DFT results

We ran r2SCAN+rVV10 on P21/c-phase HfO<sub>2</sub> doped with scandium (6.25% of cations), with oxygen vacancies on 1.56% of oxygen sites for charge compensation and on another 3.12% without compensation (0 GPa, Hf<sub>30</sub>Sc<sub>2</sub>O<sub>61</sub> quasirandom supercell, single configuration) and found that its calculated density is 9.766 g/cm3 and its effective polar phonon frequency ω<sub>eff</sub> is 351 cm^-1. When tetragonal P42/nmc Hf<sub>0.5</sub>Zr<sub>0.5</sub>O<sub>2</sub> with Gd substituting 6.25% of the cation sites and charge-compensating vacancies on 1.56% of the O sites (epitaxially strained to the (001) plane of the polar phase at 0% biaxial strain, in its own lowest-energy orientation, single Hf<sub>15</sub>Zr<sub>15</sub>Gd<sub>2</sub>O<sub>63</sub> SQS) is calculated with r2SCAN+rVV10 (remark: the tetragonal cell is distorted, and is tetragonal only on average), the calculated density is 8.206 g/cm3 and the effective polar phonon frequency ω<sub>eff</sub> is 223 cm^-1. When tetragonal P42/nmc Hf<sub>0.5</sub>Zr<sub>0.5</sub>O<sub>2</sub> with Be substituting 3.12% of the cation sites and charge-compensating vacancies on 1.56% of the O sites (epitaxially strained to the (001) plane of the polar phase at +2% biaxial strain, in its own lowest-energy orientation, single Zr<sub>16</sub>Hf<sub>15</sub>BeO<sub>63</sub> SQS) is calculated with r2SCAN+rVV10 (remark: the tetragonal cell is distorted, and is tetragonal only on average), the calculated density is 7.749 g/cm3 and the effective polar phonon frequency ω<sub>eff</sub> is 235 cm^-1. We ran r2SCAN+rVV10 on P21/c Hf<sub>0.5</sub>Zr<sub>0.5</sub>O<sub>2</sub> co-doped with 3.12% Al and 3.12% Y on the cation sublattice, charge-compensated by vacancies on 1.56% of O sites (0 GPa, Hf<sub>15</sub>Zr<sub>15</sub>AlYO<sub>63</sub> quasirandom supercell, single configuration) and found that its calculated density is 7.756 g/cm3 and its effective polar phonon frequency ω<sub>eff</sub> is 344 cm^-1. We ran r2SCAN+rVV10 on vacancy-compensated Ca-doped Hf<sub>0.5</sub>Zr<sub>0.5</sub>O<sub>2</sub> (monoclinic, P21/c) with 9.38% Ca on cation sites and 4.69% vacancies on O sites (0 GPa, Zr<sub>15</sub>Hf<sub>14</sub>Ca<sub>3</sub>O<sub>61</sub> quasirandom supercell, single configuration) and found that its calculated density is 7.334 g/cm3 and its effective polar phonon frequency ω<sub>eff</sub> is 340 cm^-1. We ran r2SCAN+rVV10 on (Mg, Ta)-codoped w-GaN with Mg on 25% and Ta on 12.5% of cation sites (0 GPa, Ga<sub>30</sub>Mg<sub>12</sub>Ta<sub>6</sub>N<sub>48</sub> quasirandom supercell, single configuration) and found that its calculated density is 5.969 g/cm3, its effective polar-mode frequency perpendicular to the c-axis is 527 cm^-1 and its ω<sub>eff</sub>,∥ of the polar phonons (∥ c) is 487 cm^-1. When wurtzite-structure Al<sub>0.83</sub>Sc<sub>0.17</sub>N with 4.17% of its cation sites occupied by Gd (0 GPa, Al<sub>38</sub>Sc<sub>8</sub>Gd<sub>2</sub>N<sub>48</sub> quasirandom supercell, single configuration) is calculated with r2SCAN+rVV10, the calculated density is 3.649 g/cm3, the effective polar-mode frequency perpendicular to the c-axis is 622 cm^-1 and the ω<sub>eff</sub>,∥ of the polar phonons (∥ c) is 535 cm^-1. When solid Sn3(Me)6S3 (molecular crystal in the P21/c structure, primitive cell of 8 formula units) is calculated with rev-vdW-DF2, the crystal density is 2.291 g/cm3 and the unit-cell length along the unique axis is 12.789 Å. We ran PBEsol on randomly placed Y atoms on Al sites in Al1 Y1 (Cmcm) (12% of Al sites, equivalent to 6.2 per 100 total lattice sites) (remark: even the perfect host changes shape in PBEsol, so it may not keep this structure; a cell changed shape, which a film might not allow) and found that its theoretical density is 4.19 g/cm3 and its volume dilatation referred to a perfect lattice of as many sites (uncertain by no less than 0.5 percentage points) is -0.7 %. When wurtzite-structure GaN with 16.7% of its cation sites occupied by La ((0001) film, +2% epitaxial strain, one Ga<sub>40</sub>La<sub>8</sub>N<sub>48</sub> SQS supercell) is calculated with r2SCAN+rVV10, the calculated density is 6.086 g/cm3, the effective polar-mode frequency perpendicular to the c-axis is 438 cm^-1 and the ω<sub>eff</sub>,∥ of the polar phonons (∥ c) is 413 cm^-1. When wurtzite-type Al<sub>0.67</sub>Sc<sub>0.33</sub>N containing Si at 12.5% of cation sites and charge-balancing cation vacancies at 4.17% of cation sites (0 GPa, Al<sub>24</sub>Sc<sub>16</sub>Si<sub>6</sub>N<sub>48</sub> quasirandom supercell, single configuration) is calculated with r2SCAN+rVV10, the calculated density is 3.363 g/cm3, the effective polar-mode frequency perpendicular to the c-axis is 600 cm^-1 and the ω<sub>eff</sub>,∥ of the polar phonons (∥ c) is 502 cm^-1. We ran rev-vdW-DF2 on solid Hf(C16H34N2O2)(OiPr)2 (C16H34N2O2 has SMILES CN(CCN(C)CC([O-])C(C)(C)C)CC([O-])C(C)(C)C) (molecular crystal, space group P-1, 2 formula units per primitive cell, hypothetical packing copied from the Ti analogue) and found that its crystal density is 1.476 g/cm3. We ran PBEsol on non-crystalline WSi<sub>2</sub> (generated by melt quenching) (remark: not fully relaxed; a learned potential made the glass) and found that its mass per unit volume is 8.97 g/cm3 and its volume change from the I4/mmm crystal with as many atoms (uncertain by 0.5 points or more) is 11 %. We ran r2SCAN+rVV10 on wurtzite AlN with Lu on 33.3% of the cation sites ((0001) film at -1% biaxial strain, one quasi-random Al32Lu16N48 cell) and found that its calculated density is 6.238 g/cm3, its effective polar-mode frequency perpendicular to the c-axis is 591 cm^-1 and its ω<sub>eff</sub>,∥ of the polar phonons (∥ c) is 502 cm^-1. We ran r2SCAN+rVV10 on vacancy-compensated Lu-doped HfO<sub>2</sub> (monoclinic, P21/c) with 6.25% Lu on cation sites and 1.56% vacancies on O sites (0 GPa, Hf<sub>30</sub>Lu<sub>2</sub>O<sub>63</sub> quasirandom supercell, single configuration) and found that its calculated density is 10.097 g/cm3 and its effective polar phonon frequency ω<sub>eff</sub> is 343 cm^-1. We ran rev-vdW-DF2 on solid Ni(C7H14NS2)2 (C7H14NS2 has SMILES CCCN(CCC)C(=S)[S-]) (ordered model of a disordered molecular solid, P-1 symmetry, primitive-cell Z = 2) and found that its crystal density is 1.459 g/cm3 and its lowest zone-center optical phonon frequency is 31 cm^-1. When P21/c ZrO<sub>2</sub> co-doped with 6.25% Y and 6.25% Gd on the cation sublattice, charge-compensated by vacancies on 3.12% of O sites (0 GPa, Zr<sub>28</sub>Y<sub>2</sub>Gd<sub>2</sub>O<sub>62</sub> quasirandom supercell, single configuration) is calculated with r2SCAN+rVV10, the calculated density is 5.857 g/cm3 and the effective polar phonon frequency ω<sub>eff</sub> is 336 cm^-1. When the P21/c monoclinic phase of HfO<sub>2</sub> with Ce dopants occupying 9.38% of cation sites (0 GPa, Hf<sub>29</sub>Ce<sub>3</sub>O<sub>64</sub> quasirandom supercell, single configuration) is calculated with r2SCAN+rVV10, the calculated density is 9.796 g/cm3 and the effective polar phonon frequency ω<sub>eff</sub> is 333 cm^-1. When amorphous Ti35Al15N50 (without spin) is calculated with r2SCAN (remark: not checked against measurements; a learned potential made the glass), the ρ<sub>m</sub> is 4.16 g/cm3 and the density of states at the Fermi level is 0.29 states/(eV atom). We ran r2SCAN+rVV10 on (Li, Y)-codoped w-ZnO with Li on 16.7% and Y on 16.7% of cation sites (0 GPa, Zn<sub>32</sub>Li<sub>8</sub>Y<sub>8</sub>O<sub>48</sub> quasirandom supercell, single configuration) and found that its calculated density is 5.154 g/cm3, its effective polar-mode frequency perpendicular to the c-axis is 352 cm^-1 and its ω<sub>eff</sub>,∥ of the polar phonons (∥ c) is 305 cm^-1. When randomly placed C vacancies in C1 W1 (P-6m2) (6% of C sites, equivalent to 2.9 per 100 total lattice sites) is calculated with PBEsol, the theoretical density is 15.8 g/cm3 and the volume dilatation referred to a perfect lattice of as many sites (uncertain by no less than 0.5 percentage points) is -0.4 %. We ran PBEsol on amorphous Pt2Si (melt-quenched) (remark: even the perfect host changes shape in PBEsol, so it may not keep this structure; a learned potential made the glass) and found that its mass per unit volume is 15.3 g/cm3 and its volume change from the I4/mmm crystal with as many atoms (uncertain by 0.5 points or more) is -0.5 %. We ran rev-vdW-DF2 on solid Ga(C8H20N3)Cl2 (C8H20N3 has SMILES CN(C)CC[N-]CCN(C)C) (ordered model of a disordered molecular solid, P21/c symmetry, primitive-cell Z = 4) and found that its crystal density is 1.530 g/cm3 and its unit-cell length along the unique axis is 13.657 Å. We ran r2SCAN+rVV10 on monoclinic (P21/c) Hf0.5Zr0.5O2 with Ce on 9.38% of the cation sites (stress-free, one quasi-random Zr15Hf14Ce3O64 cell) and found that its calculated density is 7.775 g/cm3 and its effective polar phonon frequency ω<sub>eff</sub> is 335 cm^-1.